First-principles data

SrCu2Si in R-3m, (10-17) surface by r2SCAN -> γ_surf 1.02 J/m²
Pd2Cu11Zn7(1 0 0) surface in P4/mmm by r2SCAN -> γ_surf 1.55 J/m²
BeZnSb4 in P41, (110) surface by r2SCAN -> γ_surf 0.65 J/m²
HgGaAlSiAs4 in I-4, (102) surface by r2SCAN -> γ_surf 0.62 J/m²